PBEsol on r²SCAN+rVV10 geometries gives tetragonal P4mm BaTiO3 (001) grown on a SrO-terminated SrRuO3(001) bottom electrode and capped with a Pd(001) top electrode, in short circuit (17 cation planes, TiO2-terminated, cubic perovskite SrRuO3 and fcc Pd electrodes strained to the film, abrupt single-domain model, P down after spontaneous switching from P up) (remark: not checked against measurements; sensitive to spin; a band edge is near the Fermi level in r2SCAN+rVV10, so carriers may spill into the film) an electric field across the film thickness (negative when opposing the polarisation) of -1.0 MV/cm. r²SCAN gives diffusion of N along the (11-24)[1-100] symmetric tilt GB in hcp Ru (remark: this method missed its lab check) an excess energy of N on a substitutional site over the most favorable N configuration there of 1.02 eV and an energy of the N interstitial relative to the lowest-energy N configuration there of 0.00 eV. HSE gives a substitutional fluorine impurity (F_O) in amorphous In-Ga-Zn-O of composition In:Ga:Zn = 1:3:6 (O site originally coordinated by two Ga at 1.82 and 1.83 Å and one Zn at 1.98 Å) (remark: a learned potential made the glass; not checked against measurements; one site in one model) a Fermi level, counted upwards from the conduction band minimum, at which the ion takes two electrons and parts into a neutral O vacancy and a distant ion (charge +1) of -0.03 eV. ωB97M-V/C-PCM//B3LYP-D4 predicts that the Si–N bond-breaking reaction between H3PO4 and Si(NH2)2(OH)-NHSiH3 (silicon nitride in the cluster approximation) under aqueous conditions (3 added explicit waters, c(etchant) = 1 mol/L, along the associative path) (remark: this method missed its lab check) has a Gibbs energy of the third reaction intermediate (adduct) minus the summed Gibbs energies of the individual reactants at 25 °C of -29.1 kJ mol⁻¹, a ΔG‡ of TS4 measured from the separated reactants at 25 °C (step with 3 H transfers) of 20.0 kJ mol⁻¹, a ΔG_IM4 relative to the sum of the isolated reactants (adduct, T = 25 °C) of -37.2 kJ mol⁻¹ and a Gibbs free energy of the fifth transition state (Si–N bond cleavage) relative to the separated reactants at 25 °C of -9.2 kJ mol⁻¹.